## trigonal Rh3CoGa2 [P-3m1, trigonal]
HSE results
net magnetic moment: 0.5 μB per atom

## orthorhombic FeCo2NiB2 [Fmm2, orthorhombic]
GGA-PBEsol results
net magnetic moment: 0.7 μB per atom